Calculated properties

compound	case	theory	kinetic energy of the H along the normal (at 2.44 fs) [eV]	kinetic energy of the H along the normal (at 5.41 fs) [eV]	kinetic energy of the H along the normal (at 9.9 fs) [eV]	kinetic energy of the H along the normal (at 15.67 fs) [eV]
pristine Cu(111) after an uptake of 9.1 H atoms nm⁻²	recoil ejection of H from the surface, 0.66 nm² slab at 0 K, outermost H with 3 bonds to substrate Cu, launched at 2.72 eV along the outward normal, single run	r²SCAN molecular dynamics	2.18	1.16	0.43	0.21